First-principles data

We ran r2SCAN meta-GGA on the 102 O atoms in Ga-Zn-O in the amorphous phase (Ga:Zn at. ratio 5:1) (quenched structure 5, no defects) (remark: not checked against measurements; a learned potential made the glass) and found that its initial-state O 1s BE shift vs. the overall O mean, averaged over the 33 atoms with 2 Ga and 1 Zn nearest neighbors is -0.11 eV, its mean O 1s core-level binding-energy shift in the initial-state approximation for the 52 sites bonded to 3 Ga, with respect to the mean of all O sites is 0.15 eV, its initial-state O 1s BE shift vs. the overall O mean, averaged over the 6 atoms with 3 Ga and 1 Zn nearest neighbors is 0.22 eV, its mean O 1s core-level binding-energy shift in the initial-state approximation for the 3 sites bonded to 4 Ga, with respect to the mean of all O sites is -0.14 eV and its initial-state O 1s BE shift vs. the overall O mean, averaged over the 4 atoms with 1 Ga and 2 Zn nearest neighbors is -0.49 eV.
We ran r2SCAN meta-GGA on the 12 O atoms (those within 4 Å of the defect) at an O vacancy (charge +2; the missing O was bonded to 2 In and 1 Ga; nearest metals Ga at 1.9 Å, In at 2.5 Å, In at 2.8 Å, In at 3.2 Å and In at 3.6 Å) in amorphous In-Ga oxide (In:Ga = 2:1) (remark: not checked against measurements; a learned potential made the glass; includes a lasting rearrangement of the glass; without the cell's charged background, about 0.2 eV higher per unit of positive charge) and found that its average O 1s XPS binding-energy shift (initial-state approximation, referenced to the same atoms without the defect) is -0.09 eV.
We ran PBEsol on HSE06 geometries on the model's 3 O atoms bonded to one Hf and one Si in the amorphous HfO2 in a stack of HfO2/SiO2 on Si0.5Ge0.5(001) strained to Si (remark: atoms' shifts narrowly missed their lab check; one small model of the interface; the alloy is an ordered stand-in; includes this model's interface dipole) and found that its average initial-state O 1s core-level shift relative to the mean binding energy inside the amorphous SiO₂ on the top surface of the channel is -0.55 eV, its minimum initial-state O 1s core-level shift relative to the mean binding energy inside the amorphous SiO₂ on the top surface of the channel is -1.10 eV and its highest O 1s binding-energy shift in the initial-state approximation, referenced to the average inside the amorphous SiO₂ on top of the channel is -0.12 eV.
When the 12 non-hydroxyl O atoms (those within 4 Å of the defect) at interstitial H (charge -1; as a hydroxyl; nearest metals In at 2.6 Å, In at 2.6 Å, In at 3.0 Å, In at 3.0 Å and Ga at 3.2 Å) in In-Ga-O in the amorphous phase (In:Ga at. ratio 3:1) is calculated with r2SCAN meta-GGA (remark: not checked against measurements; a learned potential made the glass; it may ionize in a larger cell; metals trap two of the electrons, and in HSE06 such forms are almost never as stable as charge +1; includes a lasting rearrangement of the glass; without the cell's charged background, about 0.2 eV higher per unit of positive charge), the average O 1s XPS binding-energy shift (initial-state approximation, referenced to the same atoms without the defect) is 0.00 eV.